Calculated properties

HSE predicts that BeGeSb2 (I-42d, no. 122) has a calculated direct band gap of 0.961 eV.
HISS predicts that SrTiP2O8 (C2/m, no. 12) has a calculated direct band gap of 5.178 eV.
PBEsol+SOC predicts that CsAcSeTe (R3m, no. 160) (uniaxial [0001] strain of -2.4%) has a calculated direct band gap of 1.959 eV.
r²SCAN predicts that 2H-Si0.5Ge0.5 has a calculated direct band gap of 0.777 eV.
mTASK gives magnesium lead zinc telluride (MgPb5ZnTe7) (R3m, no. 160) (constrained to the MgCd5ZnTe7 lattice) a calculated direct band gap of 1.153 eV.
sX-LDA gives NaLiSe (F-43m) a calculated direct band gap of 2.986 eV.
HSE predicts that intermetallic Na2Pt (Fm-3m, no. 225) has a calculated direct band gap of 1.268 eV.
HSE predicts that GeSi2 (I41/amd, no. 141) (uniaxial [100] strain of +2%, laterally clamped) has a calculated direct band gap of 0.977 eV.
As measured, ZnSnSb2 (I-42d) has a band gap of 0.4 eV (chalcopyrite). r²SCAN gives zinc tin antimonide (I-42d, no. 122) a calculated direct band gap of 0.177 eV.
WC predicts that AlB2PAs2 (Imm2, no. 44) (uniaxial [010] strain of -2%) has a calculated direct band gap of 1.228 eV.
revM06 predicts that ThTeF2 (Pmmn, no. 59) has a calculated direct band gap of 3.699 eV.
GLLB-SC predicts that ZrSi3C4 (P-4m2) has a calculated direct band gap of 1.707 eV.